Computed values

α-cristobalite SiO2(101) with 4.9 single silanols per nm², etch step (*O)3SiBr + HF(g) → (*O)2SiBrF + *OH (HF breaking the Si-O back bond), 1.63 nm² cell by r2SCAN+rVV10 (remark: charges from the smooth valence density) → Σq_Bader (gas-derived atoms, products adsorbed) -0.15 e